Computed values

Cl-covered (6.9 atoms/nm²), Al/Rh-terminated RhAl(110) surface with one I adatom added, lateral cell area: 1.01 nm² / rev-vdW-DF2 / minimum bond length from adsorbed-species iodine to surface rhodium: 2.76 Å / minimum bond length from adsorbed-species iodine to surface aluminum: 2.78 Å
HI adsorbed on Cl-precovered Rh(111) with 7.0 Cl atoms per nm², lateral cell area: 1.01 nm² / rev-vdW-DF2 (remark: an adsorbed state may be short-lived) / minimum bond length from adsorbed-species iodine to surface rhodium: 2.67 Å / d(I–H) in the adsorbate: 1.68 Å